Simulation summary

Crystal	Case	Functional	Remark	Zr 3d5/2 relative binding energy (substrate line set to zero) [eV]
ZrO2(-111) (monoclinic, hydroxylated, bridging OH at 4.5 nm⁻²)	surface Zr atom (bonded to 6 O, and to F of the adsorbate; 1.6 Å below the adsorbate-free surface's top heavy atom) beside intact adsorbed octafluorocyclobutane, adsorbate coverage of 0.75 per nm²	PBEsol ΔSCF on r²SCAN+rVV10 geometries	its lab check passed, but had no case like this; less sure for a transition metal in a compound	-0.20